{"compound": "the intermediate in the aqueous cleavage of the Si-O bond of Si(OSiH3)3-OSiH3 (a cluster model of SiO2) by F⁻ with NH4⁺", "system": "3 further explicit waters, etchant at 1 mol/L, its parts already together, associative path; at this point: adduct", "method": "B3LYP-D4/C-PCM", "distance between the central Si and the leaving O [angstrom]": 1.761, "d(Si–F) of the new bond [angstrom]": 1.741, "bond angle between the newly attached and departing groups [°]": 179}
{"compound": "TS-4 in the aqueous H₂F₃⁻ etching of SiO₂, modelled as Si-O bond cleavage in the Si(OH)F₂-OSi(OH)₃ cluster", "system": "3 further explicit waters, etchant at 1 mol/L, associative path; at this point: H transfer", "method": "B3LYP-D4/C-PCM", "distance between the central Si and the leaving O [angstrom]": 1.868, "imaginary frequency magnitude [cm-1]": 384}
{"compound": "the second transition state in the aqueous cleavage of the Si-O bond of Si(OH)F2-OSiH3 (a cluster model of SiO2) by OH⁻", "system": "1 further explicit water, etchant at 1 mol/L, associative path; at this point: Si-O breaks and H transfer", "method": "B3LYP-D4/C-PCM", "distance between the central Si and the leaving O [angstrom]": 2.516, "imaginary frequency magnitude [cm-1]": 155}
{"compound": "third transition state in the aqueous cleavage of the Si-O bond of Si(OSiH3)(OH)F-OSiH3 (a cluster model of SiO2) by F⁻ with NH4⁺", "system": "3 further explicit waters, etchant at 1 mol/L, its parts already together, associative path; at this point: Si-O breaks", "method": "B3LYP-D4/C-PCM", "distance between the central Si and the leaving O [angstrom]": 2.266, "imaginary frequency magnitude [cm-1]": 149}
{"compound": "product complex of the gas-phase ligand exchange Rh(hfac)(CO)2 + SiH2I2 → RhI(CO)2 + SiH2IOC(CF3)(CHC(CF3)(O))", "system": "singlet; hfac: hexafluoroacetylacetonate", "method": "ωB97X-D3(BJ)", "Si-O internuclear distance for the bond formed in going from reactants to products [angstrom]": 1.79, "Mayer bond order of the new Si–O bond made by the reaction": 1.44}
{"compound": "transition state in the aqueous cleavage of the Si-O bond of Si(CH3)2-O in the ring Si(CH3)2O(SiH2O)2 (a cluster model of a low-k organosilicate) by HF with H3O⁺", "system": "3 further explicit waters, etchant at 1 mol/L, its parts already together, direct path with no adduct; at this point: Si-F forms, Si-O breaks and 3 H transfers", "method": "B3LYP-D4/C-PCM", "distance between the central Si and the leaving O [angstrom]": 1.919, "imaginary frequency magnitude [cm-1]": 166, "interatomic distance r(Si-F) for the developing bond [angstrom]": 1.880, "angle of the bond being formed to the leaving-group bond [°]": 180}
{"compound": "transition state in the aqueous cleavage of the Si-O bond of Si(CH3)2(OH)-OSiH3 (a cluster model of a low-k organosilicate) by H3PO4 with H3O⁺", "system": "3 further explicit waters, etchant at 1 mol/L, its parts already together, direct path with no adduct; at this point: Si-O forms, Si-O breaks and 2 H transfers", "method": "B3LYP-D4/C-PCM", "distance between the central Si and the leaving O [angstrom]": 1.901, "imaginary frequency magnitude [cm-1]": 597, "interatomic distance r(Si-O) for the developing bond [angstrom]": 1.955, "angle of the bond being formed to the leaving-group bond [°]": 173}
{"compound": "IM3 of Si–O bond cleavage by F⁻(aq), SiF₃–OSiH₃ model cluster of SiO₂", "system": "6 further explicit waters, etchant at 1 mol/L, associative path; at this point: adduct", "method": "B3LYP-D4/C-PCM", "distance between the central Si and the leaving O [angstrom]": 1.751}
{"compound": "SiO₂ model cluster Si(OH)F₂-OSiH₃ at the third transition state of its silicon–oxygen bond cleavage by H₃PO₄ in aqueous medium", "system": "no further explicit waters, etchant at 1 mol/L, associative path; at this point: Si-O breaks", "method": "B3LYP-D4/C-PCM", "distance between the central Si and the leaving O [angstrom]": 2.176, "imaginary frequency magnitude [cm-1]": 98}
{"compound": "the third intermediate in the aqueous cleavage of the Si-O bond of Si(OH)3-OSi(CH3)3 (a cluster model of a silylated oxide or low-k film) by HF with H3O⁺", "system": "3 further explicit waters, etchant at 1 mol/L, its parts already together, associative path; at this point: adduct", "method": "B3LYP-D4/C-PCM", "distance between the central Si and the leaving O [angstrom]": 1.871, "d(Si–F) of the new bond [angstrom]": 1.700, "bond angle between the newly attached and departing groups [°]": 178}
{"compound": "the first transition state in the aqueous cleavage of the Si-O bond of Si(OH)3-OSiH3 (a cluster model of SiO2) by acid hydrolysis with H3O⁺", "system": "6 further explicit waters, etchant at 1 mol/L, associative path; at this point: Si-O forms", "method": "B3LYP-D4/C-PCM", "distance between the central Si and the leaving O [angstrom]": 1.662, "imaginary frequency magnitude [cm-1]": 133, "interatomic distance r(Si-O) for the developing bond [angstrom]": 2.303, "angle of the bond being formed to the leaving-group bond [°]": 177}
{"compound": "first transition state in the aqueous cleavage of the Si-O bond of SiF-O at a corner of the prism Si6O9, on the edge between its two triangles, whose other corners bear H (a cluster model of SiO2) by water (helped by H3PO4)", "system": "3 further explicit waters, etchant at 1 mol/L, associative path; at this point: Si-O forms", "method": "B3LYP-D4/C-PCM", "distance between the central Si and the leaving O [angstrom]": 1.629, "imaginary frequency magnitude [cm-1]": 95, "interatomic distance r(Si-O) for the developing bond [angstrom]": 2.312, "angle of the bond being formed to the leaving-group bond [°]": 80}
{"compound": "intermediate in the aqueous cleavage of the Si-O bond of Si(CH2Cl)(CH3)2-OSiH3 (a cluster model of a silylated oxide or low-k film) by OH⁻", "system": "3 further explicit waters, etchant at 1 mol/L, associative path; at this point: adduct", "method": "B3LYP-D4/C-PCM", "distance between the central Si and the leaving O [angstrom]": 1.968}
{"compound": "third intermediate along the aqueous H₃PO₄ etching pathway of SiO₂, modeled as Si-O bond cleavage in the Si(OSiH₃)F₂-OSiH₃ cluster", "system": "3 further explicit waters, etchant at 1 mol/L, associative path; at this point: adduct", "method": "B3LYP-D4/C-PCM", "distance between the central Si and the leaving O [angstrom]": 1.888}
{"compound": "the fourth intermediate in the aqueous cleavage of the Si-O bond of SiF3-OSiH3 (a cluster model of SiO2) by H3PO4", "system": "4 further explicit waters, etchant at 1 mol/L, associative path; at this point: adduct", "method": "B3LYP-D4/C-PCM", "distance between the central Si and the leaving O [angstrom]": 1.910}
{"compound": "second transition state in the aqueous cleavage of the Si-O bond of SiF3-OSn(OH)3 (a cluster model of a silicate of Sn) by water (helped by H3PO4)", "system": "3 further explicit waters, etchant at 1 mol/L, associative path; at this point: H transfer", "method": "B3LYP-D4/C-PCM", "distance between the central Si and the leaving O [angstrom]": 1.618, "imaginary frequency magnitude [cm-1]": 330}
{"compound": "the third transition state in the aqueous cleavage of the Si-O bond of Si(OH)3-OSn(OH)3 (a cluster model of a silicate of Sn) by water", "system": "3 further explicit waters, in pure water, associative path; at this point: Si-O breaks", "method": "B3LYP-D4/C-PCM", "distance between the central Si and the leaving O [angstrom]": 2.262, "imaginary frequency magnitude [cm-1]": 149}
{"compound": "the transition state of the gas-phase silylation Ir(acac)(CO)2 + Si2Cl6 → Ir(SiCl3)(CO)2 + SiCl3OC(CH3)(CHC(CH3)(O))", "system": "singlet path; acac: acetylacetonate", "method": "ωB97X-D3(BJ)", "Si···O separation in the nascent bond [angstrom]": 1.68, "Mayer bond order of the forming Si-O bond": 1.08}
{"compound": "transition state of the gas-phase ligand exchange Ru(acac)2(CO)2 + SiH2I2 → Ru(acac)I(CO)2 + SiH2IOC(CH3)(CHC(CH3)(O))", "system": "singlet path; acac: acetylacetonate", "method": "ωB97X-V", "Si···O separation in the nascent bond [angstrom]": 1.71, "Mayer bond order of the forming Si-O bond": 0.86}
{"compound": "second transition state in the aqueous cleavage of the Si-O bond of Si(OH)F2-OSi(OH)3 (a cluster model of SiO2) by two HF", "system": "3 further explicit waters, etchant at 1 mol/L, its parts already together, associative path; at this point: 3 H transfers", "method": "B3LYP-D4/C-PCM", "distance between the central Si and the leaving O [angstrom]": 1.654, "imaginary frequency magnitude [cm-1]": 460}
{"compound": "first transition state in the aqueous cleavage of the Si-O bond of Si(OH)2F-OH by acid hydrolysis with H3O⁺", "system": "3 further explicit waters, etchant at 1 mol/L, associative path; at this point: Si-O forms", "method": "B3LYP-D4/C-PCM", "distance between the central Si and the leaving O [angstrom]": 1.650, "imaginary frequency magnitude [cm-1]": 141, "interatomic distance r(Si-O) for the developing bond [angstrom]": 2.275, "angle of the bond being formed to the leaving-group bond [°]": 80}
{"compound": "intermediate of the aqueous SiH(GeH₃)₂-OH + HF₂⁻ reaction (Si–O cleavage, SiGe cluster model)", "system": "3 further explicit waters, etchant at 1 mol/L, associative path; at this point: adduct", "method": "B3LYP-D4/C-PCM", "distance between the central Si and the leaving O [angstrom]": 1.886, "d(Si–F) of the new bond [angstrom]": 1.785, "bond angle between the newly attached and departing groups [°]": 176}
{"compound": "first intermediate in the aqueous cleavage of the Si-O bond of Si(OH)3-OCH3 (a cluster model of deposited SiO2) by H3PO4", "system": "3 further explicit waters, etchant at 1 mol/L, associative path; at this point: adduct", "method": "B3LYP-D4/C-PCM", "distance between the central Si and the leaving O [angstrom]": 1.720}
{"compound": "the second transition state in the aqueous cleavage of the Si-O bond of Si(CH3)2(OH)-OSi(OH)3 (a cluster model of a low-k organosilicate) by H2PO4⁻", "system": "3 further explicit waters, etchant at 1 mol/L, associative path; at this point: H transfer", "method": "B3LYP-D4/C-PCM", "distance between the central Si and the leaving O [angstrom]": 1.830, "imaginary frequency magnitude [cm-1]": 467}
{"compound": "intermediate 2 of the aqueous Si(OSiH₃)(OH)₂-OSiH₃ + H₃PO₄ reaction (Si-O bond breaking, cluster model of SiO₂)", "system": "6 further explicit waters, etchant at 1 mol/L, associative path; at this point: adduct", "method": "B3LYP-D4/C-PCM", "distance between the central Si and the leaving O [angstrom]": 1.939}
{"compound": "third intermediate in the aqueous cleavage of the Si-O bond of SiF3-OSiH3 (a cluster model of SiO2) by H2O2 (keeping its O-O bond)", "system": "3 further explicit waters, etchant at 1 mol/L, associative path; at this point: adduct", "method": "B3LYP-D4/C-PCM", "distance between the central Si and the leaving O [angstrom]": 1.869}
{"compound": "first-formed intermediate in the aqueous reaction of H₃PO₄ with the SiO₂ model cluster Si(OSiH₃)₂(OCH₃)-OSiH₃ that cleaves the silicon–oxygen bond", "system": "3 further explicit waters, etchant at 1 mol/L, associative path; at this point: adduct", "method": "B3LYP-D4/C-PCM", "distance between the central Si and the leaving O [angstrom]": 1.675}
{"compound": "intermediate in the aqueous cleavage of the Si-O bond of Si(OH)3-OB(OH)3⁻ (a cluster model of borosilicate glass) by OH⁻ with N(CH3)4⁺", "system": "3 further explicit waters, etchant at 1 mol/L, its parts already together, associative path; at this point: adduct", "method": "B3LYP-D4/C-PCM", "distance between the central Si and the leaving O [angstrom]": 1.642}
{"compound": "transition state of the gas-phase ligand exchange Co(acac)2 + SiCl4 → Co(acac)Cl + SiCl3OC(CH3)(CHC(CH3)(O))", "system": "quartet path, step 1 of 2; acac: acetylacetonate", "method": "ωB97X-D3(BJ)", "Si-O internuclear distance for the bond formed in going from reactants to products [angstrom]": 2.40, "Mayer bond order of the new Si–O bond made by the reaction": 0.19}
{"compound": "the first transition state in the aqueous cleavage of the Si-O bond of Si(OH)3-OGe(OH)3 (a cluster model of SiGe's oxide) by OH⁻ with N(CH3)4⁺", "system": "3 further explicit waters, etchant at 1 mol/L, its parts already together, associative path; at this point: Si-O forms and H transfer", "method": "B3LYP-D4/C-PCM", "distance between the central Si and the leaving O [angstrom]": 1.673, "imaginary frequency magnitude [cm-1]": 715, "interatomic distance r(Si-O) for the developing bond [angstrom]": 1.905, "angle of the bond being formed to the leaving-group bond [°]": 90}
{"compound": "the first intermediate in the aqueous cleavage of the Si-O bond of Si(OH)3-OSi(OH)3 (a cluster model of SiO2) by HF", "system": "4 further explicit waters, etchant at 1 mol/L, associative path; at this point: adduct", "method": "B3LYP-D4/C-PCM", "distance between the central Si and the leaving O [angstrom]": 1.667, "d(Si–F) of the new bond [angstrom]": 1.768, "bond angle between the newly attached and departing groups [°]": 90}
{"compound": "the second intermediate in the aqueous cleavage of the Si-O bond of Si(OH)3-OSO2OH (a cluster model of SiO2 in sulfuric acid) by HO2⁻ (keeping its O-O bond)", "system": "3 further explicit waters, etchant at 1 mol/L, associative path; at this point: adduct", "method": "B3LYP-D4/C-PCM", "distance between the central Si and the leaving O [angstrom]": 1.872}